In2GaAlS6 (space group Cm) was studied in PBE0@PBE, where its calculated band gap Eg equals 2.96 eV.